DFT results

formula	symmetry	system	theory	result	experiment
MnRhCoZn (110)	F4̄3m, cubic	8.2 Å thick	PET-OMat-S (machine-learned potential)	surface energy per unit area 1.7 J m⁻²	-
zinc metastannate	Pnc2, orthorhombic	neutral tin-on-zinc antisite (Sn(Zn)), supercell of 40 atoms	PBEsol	calculated largest energy gap near the Fermi level 0.606 eV; calculated gap between the highest occupied and lowest unoccupied levels 0.000 eV	ZnSnO3 (phase not stated): band gap = 3.5 eV (1e+20 carriers per cm³)